DFT results

[r2SCAN] calcium zinc germanide (Ca2ZnGe3) [P6_3/mmc]: magnetization M = 0.00 μB/atom
[HSEsol] wurtzite ZnTe [P63mc]: magnetization M = 0.00 μB/atom
[r²SCAN+rVV10] IST [P-3m1]: magnetization M = 0.00 μB/atom
[r2SCAN] lithium thorium nitride (Li2ThN2) [P-3m1]: magnetization M = 0.00 μB/atom
[r2SCAN] Eu2AsCl [R-3m]: magnetization M = 3.50 μB/atom
[r2SCAN] Y3GaTe2 [C2/m]: magnetization M = 0.00 μB/atom
[r2SCAN] Sc5NiPb3 [P63/mcm]: magnetization M = 0.00 μB/atom
[r2SCAN] Lu2Co2Zn [Cmmm]: magnetization M = 0.00 μB/atom
[r²SCAN+rVV10] wurtzite MgTe [P63mc]: magnetization M = 0.00 μB/atom
[r2SCAN] TbGa [Cmcm] (remark: 4f moments left out): magnetization M = 0.12 μB/atom [measured: saturation moment per atom 4.5 μB (CrB type)]
[r2SCAN] Ba2CdGa7 intermetallic [P-4m2]: magnetization M = 0.00 μB/atom
[r²SCAN+rVV10] LaTlSn2 intermetallic [P4/mmm]: magnetization M = 0.00 μB/atom
[r²SCAN+rVV10] CdGeAsP [I2_12_12_1]: magnetization M = 0.00 μB/atom
[r2SCAN] TiIr3Al2 intermetallic [P4/mmm]: magnetization M = 0.00 μB/atom
[r²SCAN+rVV10] La8Nb7VO32 [P2]: magnetization M = 0.00 μB/atom
[r²SCAN+U+rVV10] manganochromite (manganese chromite): magnetization M = 0.14 μB/atom [measured: saturation moment per atom 0.171 μB (spinel, 4 K)]
[rev-vdW-DF2] Ge5Te6 [R-3m]: magnetization M = 0.00 μB/atom
[r²SCAN+rVV10] sinoite (disilicon dinitride oxide): magnetization M = 0.00 μB/atom
[r²SCAN+rVV10] Li2Pd intermetallic [P6/mmm]: magnetization M = 0.00 μB/atom
[HSE06] CaBe2Se3 [Cc]: magnetization M = 0.00 μB/atom
[r2SCAN] Hf5NiSb3 [P63/mcm]: magnetization M = 0.00 μB/atom
[HSE06] cation-ordered orthorhombic zinc titanium nitride: magnetization M = 0.00 μB/atom
[r2SCAN] zirconium silver oxide (Zr4Ag2O) [Fd-3m]: magnetization M = 0.23 μB/atom
[HSE06+D3] BiCdSe2Br [Pnma]: magnetization M = 0.00 μB/atom
[r²SCAN+U] Ba3Mn2RuO9 [C2/m]: magnetization M = 0.00 μB/atom
[r2SCAN] CaCu5Ga7 intermetallic [Imm2]: magnetization M = 0.00 μB/atom
[HSE06] HoBi(AsO4)2 [I-4m2] (remark: 4f moments left out): magnetization M = 0.00 μB/atom
[r2SCAN] aluminum niobium oxide (AlNb3O9) [Pmc2_1]: magnetization M = 0.00 μB/atom
[r²SCAN+rVV10] BaSrHfZrO6 [F-43m]: magnetization M = 0.00 μB/atom
[r²SCAN+rVV10] AgCuTiTe3 [C2/m]: magnetization M = 0.00 μB/atom
[r2SCAN] ErCu2Ga2 intermetallic [P4/nmm] (remark: 4f moments left out): magnetization M = 0.00 μB/atom
[r2SCAN] terbium oxytelluride [I4/mmm] (remark: 4f moments left out): magnetization M = 0.00 μB/atom